compound, space group, theory, remark, enthalpy of mixing ΔH_mix from the C2/m end members CaV₂O₆ and CaTa₂O₆ [meV atom⁻¹]
VTaCaO₆, Cm, MACE-MPA-0 (machine-learned potential), doubtful: the cell and its end members may not have kept one structure, 28.23